Calculated properties

HSE predicts that tetragonal TlInTe2 [I-4m2] has a calculated Eg of 0.88 eV. Experiment gives TlInTe2 (I4/mcm) a band gap of 0.86 eV (indirect). HSE gives tetragonal Li3BN2 [P4_2/mnm] a calculated Eg of 4.67 eV.